Compound & Symmetry & Case & Theory & Remark & Result \\
\hline
gas-phase reaction SiMe(NMe2)3 → SiHMe(NMe2)2 + MeN=CH2 & - & - & transition-state theory on ωB97M-V//PBE0-D3(BJ) & not checked against measurements & log10 of the high-pressure rate constant in s⁻¹ (200 °C) -24.2; log10 of the high-pressure rate constant in s⁻¹ (300 °C) -17.7; log10 of the high-pressure rate constant in s⁻¹ (400 °C) -13.1 \\
gas-phase protolysis IrCp(CO)2 + HI → IrI(CO)2 + CpH & - & - & ωB97X-D3(BJ) & - & reaction entropy at 298 K and 1 bar 41.4 J/(mol K); zero-point contribution to the reaction enthalpy 8.7 kJ/mol \\
gas-phase reaction BHBr2 → BBr + HBr & - & - & ωB97M(2)//PBE0-D3(BJ) & not checked against measurements & reaction enthalpy at 298 K 346.2 kJ/mol \\
bimolecular gas-phase addition step H$_2$ + MoO$_2$Br$_2$ → MoH(O)(OH)Br$_2$ & - & - & r2SCAN-D4//ωB97X-D3(BJ) & not checked against measurements & activation enthalpy at 298 K (from separated reactants, singlet path) 167.8 kJ/mol \\
low-density amorphous InGaZnO$_4$ (5.24 g/cm³) & - & Ga atom (neighbours O at 1.84, 1.87, 1.92, 2.07 and 2.09 Å; nearest metal Ga at 3.08 Å; 2.52 Å from the defect) at interstitial H (charge +1; as a hydroxyl; nearest metals Ga at 2.4 Å, Ga at 2.5 Å, Ga at 2.5 Å, Ga at 2.6 Å and Zn at 2.8 Å) & r2SCAN ΔSCF & not checked against measurements; a learned potential made the glass; without the cell's charged background, about 0.2 eV higher per unit of positive charge & core-level Ga 2p binding-energy shift (relative to its element's mean in the defect-free film) 0.63 eV \\
the gas-phase dissociation SbHMe2 → SbHMe + CH3 & - & - & PBE0-D3(BJ)//ωB97X-D3(BJ) & not checked against measurements & bond dissociation energy at 0 K 2.41 eV \\
adsorbate-free Mo (110) facet & - & Mo atom (in Cl4Mo; bonded to 4 Cl, and to 3 Mo of the surface) of the adsorbed product of the step MoCl5 → MoCl4* + Cl*, 0.89 nm⁻² coverage & RPBE ΔSCF on r2SCAN+rVV10 geometries & not checked against measurements; the product may have lower forms; less sure for a transition metal in a compound & core-level Mo 3d5/2 binding-energy shift (relative to Mo bonded to 6 C in gaseous hexacarbonylmolybdenum, after adding the adsorbate-free surface's work function) -2.46 eV \\
SiCl$_4$ precursor or reactant on a fluorinated monoclinic ZrO$_2$($\bar{1}$11) surface with 18.0 fluorine atoms per nm² & - & adsorbed as the whole molecule, 0.75 per square nanometre & r2SCAN+rVV10 & the surface is metastable, as it has a lower form & net Bader charge on the adsorbate 0.04 e; vacuum level shift on adsorption -0.15 eV \\
Si(100)-(2×1), with one H on each dimer atom & - & reaction Si-H* + MoOCl4 → Si-MoOCl3* + HCl (ligand exchange on a hydrogen-ended surface), 1.18 nm² cell & rev-vdW-DF2//r2SCAN+rVV10 & not checked against measurements & reaction energy (from the separated reactants to the separated products) 0.02 eV; reaction energy (from the separated reactants to the separated products, at the best site found) -0.08 eV; reaction energy (from the separated reactants to the adsorbed products, before desorption) -0.05 eV; desorption energy of the gaseous product 0.07 eV \\
bare Cu(111) versus amorphous Al2O3 with 7.2 OH per nm² & - & initial uptake of HfCl4 after the inhibitor 3-hexyne (100 Pa; a layer with a one-molecule gap in each cell wherever it stays), precursor at 10 Pa & transition-state theory on optB88-vdW//r2SCAN+rVV10 (no better than guessing on published processes) & r2SCAN+rVV10 missed its lab check on sticking probabilities; first steps on ideal surfaces, not a film's selectivity; one patch of a glass that a learned potential made; the limits are for a further step that takes 1 s or no time; the slab has a lower form; this approach missed its lab check on selectivity; uptake on Al2O3 may be too high & lower limit of log10 of the uptake rate on Cu(111) over that on Al2O3 (150 °C) -8.1; lower limit of log10 of the uptake rate on Cu(111) over that on Al2O3 (250 °C) -9.6; lower limit of log10 of the uptake rate on Cu(111) over that on Al2O3 (350 °C) -10.6; upper limit of log10 of the uptake rate on Cu(111) over that on Al2O3 (150 °C) 0.0; upper limit of log10 of the uptake rate on Cu(111) over that on Al2O3 (250 °C) 0.0; upper limit of log10 of the uptake rate on Cu(111) over that on Al2O3 (350 °C) 0.0 \\
one Mo atom on free-standing graphene with a six-atom hole (one ring) whose 6 rim atoms are replaced by N & - & where it lands & r2SCAN+rVV10 & - & Bader charge of Mo 1.35 e; shortest Mo-N distance 2.12 Å \\
CeO$_2$ & #225 & cleavage along the (111) plane, cubic fluorite phase, cleavage between two adjacent O planes spaced 1.57 Å apart & r2SCAN & - & traction (at a rigid opening of 0.15 Å) 10.0 GPa; traction (at a rigid opening of 0.3 Å) 14.0 GPa; traction (at a rigid opening of 0.41 Å) 14.7 GPa; traction (at a rigid opening of 0.45 Å) 14.6 GPa; traction (at a rigid opening of 0.6 Å) 13.6 GPa; traction (at a rigid opening of 0.8 Å) 11.3 GPa \\
amorphous SiO$_2$ surface bearing 4.1 OH groups per nm² & - & reaction [C2F3O2]* + MoCl5 → Cl* + [C2F3O2]MoCl4 at a full inhibitor layer of CF3COOH (bound by CF3COOH + OH* → C2O2F3* + H2O; 3.4 per nm²), less one molecule per cell,, A = 1.45 nm², P = 10 Pa & transition-state theory on optB88-vdW//r2SCAN+rVV10 & not checked against measurements; one patch of a glass that a learned potential made; the slab has a lower form; with estimated vibrations & log10 of the net rate per site in s⁻¹, ignoring competing reactions (250 °C) -10.6; log10 of the net rate per site in s⁻¹, ignoring competing reactions (400 °C) -8.4; log10 of the net rate per site in s⁻¹, ignoring competing reactions (550 °C) -7.0 \\
gas-phase abstraction Ni(EtCp)2 + OH → Ni(cyclo[C(CHCH3)CHCHCHCH])(EtCp) + H2O & - & - & PW6B95-D3(BJ)//ωB97X-D3(BJ) & the same calculation in ωB97M-V missed its lab check on transition metals' reaction enthalpies & reaction enthalpy at 298 K -142.8 kJ/mol \\
pristine RuAl(110) & - & surface Ru atom (bonded to 6 Al and 4 Ru, and to I of the adsorbate; level with the adsorbate-free surface's top heavy atom; one of 4 alike) beside intact adsorbed TiI4, 1.00 nm⁻² coverage & PBEsol ΔSCF on r2SCAN+rVV10 geometries & its lab check passed, but had no case like this; partly dissociated, with a bond stretched by over 18%; its calibration, in a metal, may not carry over; at best metastable, as a reacted form is lower & core-level Ru 3d5/2 binding energy (from the Fermi level, calibrated to one measured line) 278.71 eV \\
gaseous HNC & - & name: hydrogen isocyanide & ωB97M-V//ωB97X-D3(BJ) & - & change in the cation's energy on relaxing from the neutral's geometry -0.09 eV \\
gaseous OsF4 & - & name: osmium tetrafluoride & PBE0-D3(BJ)//ωB97X-D3(BJ) & the singlet is spin-contaminated, so the true gap may differ much; a ground state's spin is unsure & electronic energy of the singlet relative to the quintet 0.48 eV \\
reaction Al(iPr-amd)I* → AlI* + iPr-amd* on Al/Ni-terminated NiAl(110) & - & iPr-amd: N,N'-diisopropylacetamidinate & harmonic transition-state theory on RPBE//rev-vdW-DF2 & a bond is so stretched that an adsorbate may be little more than its pieces; the saddle has no imaginary mode on a rigid slab; the barrier may be far too high, as the path may not begin at the reactant's lowest pose; DFT didn't follow the whole path & log10 of the forward rate constant in s⁻¹ (200 °C) -5.1; log10 of the forward rate constant in s⁻¹ (300 °C) -2.2; log10 of the forward rate constant in s⁻¹ (400 °C) -0.2 \\
OH⁻-mediated Si–N bond breaking in the Si(NHSiH$_3$)$_3$-NH$_2$ cluster model of silicon nitride in water & - & 1 M etchant, 3 more waters treated explicitly, associative channel & PBE0-D3(BJ)/SMD//B3LYP-D4 & this method missed its lab check; in ωB97M-V/SMD it lies below a neighboring minimum, so is no barrier from that side & Gibbs energy of the third transition state relative to the separated reactants (Si-N breaks and H transfer, 25 °C) 14.0 kJ/mol \\
neutral H atom interacting with a neutral Pb atom in vacuum & - & lowest-energy electronic solution found, head-on encounter, energy as E$_{CM}$ & scalar-relativistic LDA & not checked against measurements; lacks spin-orbit coupling, which matters here & distance of closest approach (at 1 eV) 1.256 Å; distance of closest approach (at 3 eV) 1.175 Å; distance of closest approach (at 10 eV) 1.009 Å; distance of closest approach (at 30 eV) 0.801 Å; distance of closest approach (at 100 eV) 0.566 Å \\
gaseous LaCl2(SH)⁺ & - & doublet, cation of: dichloro(sulfanyl)lanthanum & ωB97X-D3(BJ) & - & shortest La-Cl distance (center to ligand) 2.504 Å; longest La-Cl distance (center to ligand) 2.562 Å; La-S distance 2.852 Å; Cl-La-Cl angle 108 degrees; smallest Cl-La-S angle 65 degrees; largest Cl-La-S angle 99 degrees \\
GaAs & - & palladium substituting for gallium (Pd$_\text{Ga}$), charge state -1 & r2SCAN & rough, as its electronic state depends on the k-points & distance from Pd to As (the 3 nearest As) 2.42 Å; distance from Pd to As (the 4th nearest As) 2.45 Å \\
one fluorine atom incorporated in delta-phase Ni$_2$Si at the silicon lattice site 3.5 Å below the (100) surface terminated by nickel & - & cell edges b₀ < a₀ < c₀ & r2SCAN+rVV10 on rescaled rev-vdW-DF2 geometries & the same calculation in rev-vdW-DF2 missed its lab check on pure metals; the clean slab may be magnetic & substitution energy (F taken from gaseous HF minus ½ H2, Si returned to solid Si) 4.05 eV \\
Cu2O(100) with 5.6 bridging OH per nm² (a model of copper's native oxide) & - & reaction O-H* + SiMe3(NMe2) → O-SiMe3* + HNMe2 (SiMe3(NMe2) = (dimethylamino)trimethylsilane), 1.43 nm² cell & optB88-vdW//r2SCAN+rVV10 & r2SCAN+rVV10 missed its lab check on barriers & activation barrier (from the adsorbed state) 0.76 eV; transition-state energy (relative to the separated reactants) -0.28 eV \\